DFT results

We ran r2SCAN+rVV10 on the (0001) surface of Li3YSb2 (space group P-3m1) and found that its surface energy per unit area is 0.61 J/m². When the orthorhombic SnMgLi<sub>2</sub>Se<sub>4</sub>(120) surface (space group #31) is calculated with r2SCAN+rVV10, the surface energy per unit area is 0.38 J/m². We ran r2SCAN+rVV10 on the tetragonal PtPdSe<sub>2</sub>(120) surface (space group #84) and found that its surface energy per unit area is 1.03 J/m². When the triclinic Na<sub>22</sub>Sb<sub>7</sub>S<sub>31</sub>(-111) surface (space group #1) is calculated with DFT (r2SCAN), the surface energy per unit area is 0.25 J/m². When the defect chalcopyrite In<sub>2</sub>ZnTe<sub>4</sub>(110) surface is calculated with DFT (r2SCAN) (remark: may be polar), the surface energy per unit area is 0.42 J/m². We ran DFT (r2SCAN) on the tetragonal ZrSiSb(001) surface (space group #139) and found that its surface energy per unit area is 0.99 J/m². We ran DFT (r2SCAN) on the tetragonal Ga<sub>3</sub>NiCa(112) surface (space group #107) (spin-restricted) and found that its surface energy per unit area is 1.01 J/m². We ran DFT (r2SCAN) on the cubic OsRuTi<sub>2</sub>(210) surface (space group #225) and found that its surface energy per unit area is 3.24 J/m². When the monoclinic Mo<sub>3</sub>Lu<sub>2</sub>O<sub>12</sub>(110) surface (space group #15) is calculated with DFT (r2SCAN), the surface energy per unit area is 0.50 J/m². We ran DFT (r2SCAN) on the (101) surface of Cu2CdGe3S8 (space group P-4) and found that its surface energy per unit area is 0.47 J/m². We ran DFT (r2SCAN) on the (20-1) surface of Ta3VO (space group Cm) and found that its surface energy per unit area is 2.29 J/m². We ran DFT (r2SCAN) on the orthorhombic HfSc<sub>3</sub>Ca<sub>2</sub>O<sub>8</sub>(110) surface (space group #31) and found that its surface energy per unit area is 1.16 J/m².